[r2SCAN meta-GGA] BN (F-43m), substitutional Cr impurity at the B site (Cr_B), charge state +1, 2 unpaired electrons: Cr self-force constant (same in all directions) = 38.1 eV/Å²
[HSE06 hybrid DFT] 4H-SiC, substitutional Cr impurity at the Si site (Cr_Si), 4H structure, hexagonal Si lattice site, charge-neutral, spin moment 2 μB (remark: from a small supercell, whose images affect the defect strongly): Cr self-force constant along the softest principal axis = 22.3 eV/Å², intermediate principal on-site spring constant k_mid of chromium = 22.5 eV/Å², largest eigenvalue of the on-site force-constant matrix of Cr = 22.5 eV/Å²
[HSE06 hybrid DFT] zinc-blende BP (F-43m), substitutional Cr impurity at the B site (Cr_B), charge state +1, 2 unpaired electrons (remark: from a small supercell, whose images affect the defect strongly): Cr self-force constant (same in all directions) = 18.9 eV/Å²
[HSE06 hybrid DFT] wurtzite BeO, substitutional Cr impurity at the Be site (Cr_Be), charge state -1, 5 unpaired electrons: Cr self-force constant along the softest principal axis = 12.8 eV/Å², intermediate principal on-site spring constant k_mid of chromium = 12.8 eV/Å², largest eigenvalue of the on-site force-constant matrix of Cr = 15.5 eV/Å²
[HSE06 hybrid DFT] Si, Cr at a substitutional site (Cr_Si), charge state 0, 2 unpaired spins (remark: from a small supercell, whose images affect the defect strongly): Cr self-force constant (same in all directions) = 9.9 eV/Å²
[DFT (PBEsol)] cubic BAs (F-43m), Cr on B's site, charge +1, 2 unpaired electrons (remark: from a small supercell, whose images affect the defect strongly): Cr self-force constant (same in all directions) = 16.8 eV/Å²
[DFT (PBEsol)] C (Fd-3m), Cr on C's site, neutral, 2 unpaired electrons (remark: from a small supercell, whose images affect the defect strongly): Cr self-force constant (same in all directions) = 36.4 eV/Å²
[HSE06 hybrid DFT] MgO, substitutional Cr impurity at the Mg site (Cr_Mg), charge state +1, 3 unpaired electrons: Cr self-force constant (same in all directions) = 23.4 eV/Å²